Simulation summary

Q: What does QSGW give for AsOF [P21]?
A: The calculated minimum direct band gap is 7.571 eV.